First-principles data

Within DFT (r2SCAN), La₅Cu₂Zn₅ (C2/m) is found to have a hyperbolic window width of 0.00 eV and an average imaginary part of the interband relative permittivity (800–2500 nm) of 50.